Calculated properties

According to WC, D022 niobium trialuminide has a V/N of 15.7 Å^3/atom. At the PBEsol level, trigonal K2LaAgI6 (P-3m1, trigonal) (remark: without LO-TO splitting) shows an ω_max(Γ) of 151 cm^-1. At the HSE06 level, tetragonal La3MnN (P4/mmm, tetragonal) (remark: doubtful) shows a V/N of 26.1 Å^3/atom. At the PBEsol level, Sr2HfTe4 (Pbam) (remark: without LO-TO splitting) shows an ω_max(Γ) of 165 cm^-1.